Calculated properties

Within r²SCAN, an excess nitrogen atom in a-WN (mean over cells, at the most stable site) (remark: a learned potential made the glass) is found to have a distance from N to the nearest host atom of 2.00 Å and a coordination number of N of 4.3.

Within r²SCAN, an extra N atom in amorphous TiSi (mean over cells, at the most stable site) (remark: a learned potential made the glass) is found to have a distance from N to the nearest host atom of 1.83 Å and a coordination number of N of 6.

Within r²SCAN, an excess nitrogen atom in a-Ta2N (mean over cells, at the most stable site) (remark: a learned potential made the glass) is found to have a distance from N to the nearest host atom of 2.11 Å and a coordination number of N of 5.7.